Computed values

| Compound | Symmetry | Functional | Result |
|---|---|---|---|
| Gd$_{2}$SiCl$_{2}$ | P-3m1 | r2SCAN+rVV10 | electron mass m* in the basal (ab) plane 0.25 m_e; electron mass parallel to the c-axis 1.1 m_e |
| Ba$_{2}$Sc$_{2}$O$_{5}$ | Pnma | r²SCAN | effective mass of electrons along the crystallographic a axis 0.68 m_e; effective electron mass in the b direction 0.73 m_e; electron mass parallel to the c-axis 0.84 m_e |
| YCrTiO$_{6}$ | Cc | r2SCAN+U | electron mass 25° off the [101] direction 8.2 m_e; effective electron mass in the b direction 16 m_e; electron mass 11° off the [10−1] direction 24 m_e |
| CsRu(SO$_{4}$)$_{2}$ | R-3 | r²SCAN | electron mass m* in the basal (ab) plane 26 m_e |
| CsSrSmCl$_{6}$ | P-31c | r2SCAN+rVV10 | electron mass m* in the basal (ab) plane 7.0 m_e; electron mass parallel to the c-axis 26 m_e |
| Ca$_{4}$CdO$_{5}$ | I4/m | r²SCAN | electron mass m* in the basal (ab) plane 0.43 m_e; electron mass parallel to the c-axis 0.45 m_e |
| CrP$_{2}$O$_{6}$ | C2/c | r2SCAN+U | effective mass of electrons along the crystallographic a axis 3.0 m_e; effective electron mass in the b direction 3.7 m_e |
| BaSrAg$_{2}$Se$_{2}$F$_{2}$ | P4mm | r²SCAN | electron mass m* in the basal (ab) plane 0.30 m_e; electron mass parallel to the c-axis 0.44 m_e |
| Cs3NaPu2O9 | P-3m1 | r²SCAN | electron mass m* in the basal (ab) plane 2.9 m_e; electron mass parallel to the c-axis 37 m_e |
| Y6CoBr10 | P-1 | r2SCAN+rVV10 | electron mass 15° off the [01−1] direction 19 m_e; m$_{e}$* at 13° from a 33 m_e |
| YNbRh2Sb2 | Pmn21 | r²SCAN | electron mass parallel to the c-axis 0.55 m_e; effective mass of electrons along the crystallographic a axis 0.90 m_e; effective electron mass in the b direction 2.0 m_e |
| RbCeScSe5 | Cmcm | r2SCAN+rVV10 | effective mass of electrons along the crystallographic a axis 8.2 m_e |
| BaZnZr$_{2}$N$_{4}$ | Cmcm | r²SCAN | effective mass of electrons along the crystallographic a axis 0.29 m_e; effective electron mass in the b direction 0.72 m_e; electron mass parallel to the c-axis 1.1 m_e |
| LiTlNpCl$_{6}$ | P-31c | r2SCAN+rVV10 | electron mass m* in the basal (ab) plane 22 m_e; electron mass parallel to the c-axis 43 m_e |
| tantalum(V) fluoride | Pnma | r2SCAN+rVV10 | effective electron mass in the b direction 1.4 m_e |
| ammonium tetraborohydridoaluminate | Fddd | r2SCAN+rVV10 | effective mass of electrons along the crystallographic a axis 1.0 m_e; electron mass parallel to the c-axis 1.1 m_e; effective electron mass in the b direction 2.7 m_e |
| CuAlAt$_{4}$ | I-4 | r2SCAN+rVV10 | electron mass m* in the basal (ab) plane 0.21 m_e; electron mass parallel to the c-axis 0.24 m_e |
| SrCr2O4 | P21/m | r2SCAN+U | effective electron mass in the b direction 0.38 m_e; effective mass of electrons along the crystallographic a axis 5.9 m_e |
| CoPO4 | Pca21 | r2SCAN+U | effective mass of electrons along the crystallographic a axis 7.7 m_e; effective electron mass in the b direction 9.5 m_e |
| KCaMnBr$_{5}$ | C2/c | r2SCAN+U+rVV10 | electron mass 4° off the ab-plane normal 2.2 m_e; m$_{e}$* at 4° from a 2.8 m_e; effective electron mass in the b direction 3.0 m_e |
| AgPO$_{2}$F$_{2}$ | C2/c | r²SCAN | m$_{e}$* at 2° from c 0.75 m_e; effective electron mass in the b direction 0.98 m_e; electron mass in a direction 2° away from the perpendicular to the b–c plane 1.4 m_e |
| NaInI$_{2}$ | R3m | r2SCAN+rVV10 | electron mass m* in the basal (ab) plane 0.70 m_e; electron mass parallel to the c-axis 1.4 m_e |
| K3NaPu2O9 | P-3m1 | r²SCAN | electron mass m* in the basal (ab) plane 2.8 m_e |
| C$_{8}$H$_{8}$Cl$_{2}$CuNO$_{2}$ | P-1 | r2SCAN+rVV10 | electron mass 14° off the [01−1] direction 2.9 m_e; m$_{e}$* at 10° from a 6.0 m_e |
| InGaF$_{4}$ | C2/c | r²SCAN | m$_{e}$* at 4° from c 0.62 m_e; effective electron mass in the b direction 0.72 m_e; electron mass in a direction 4° away from the perpendicular to the b–c plane 0.73 m_e |
| guanine | P2$_{1}$/c | r2SCAN+rVV10 | electron mass in a direction 32° away from the perpendicular to the b–c plane 1.2 m_e; electron mass 16° off the [10−1] direction 2.8 m_e; effective electron mass in the b direction 34 m_e |
| gallium(III) phosphate | P2$_{1}$ | r²SCAN | electron mass 5° off the ab-plane normal 0.54 m_e; effective electron mass in the b direction 0.55 m_e; m$_{e}$* at 5° from a 0.56 m_e |
| Rb$_{6}$CaCl$_{8}$ | R-3 | r2SCAN+rVV10 | electron mass m* in the basal (ab) plane 0.50 m_e; electron mass parallel to the c-axis 0.46 m_e |
| Mg2HgS3 | Fdd2 | r²SCAN | effective mass of electrons along the crystallographic a axis 0.25 m_e; electron mass parallel to the c-axis 0.29 m_e; effective electron mass in the b direction 0.30 m_e |
| CsH$_{5}$I$_{2}$O$_{6}$F$_{4}$ | P2$_{1}$/c | r²SCAN | effective mass of electrons along the crystallographic a axis 0.50 m_e; effective electron mass in the b direction 2.4 m_e |
| C$_{17}$H$_{12}$Cl$_{2}$FeO | P-1 | r2SCAN+rVV10 | electron mass in a direction 18° away from the perpendicular to the b–c plane 15 m_e; m$_{e}$* at 18° from c 28 m_e |
| TiW(PO4)3 | R3c | r2SCAN+U | electron mass m* in the basal (ab) plane 11 m_e; electron mass parallel to the c-axis 5.2 m_e |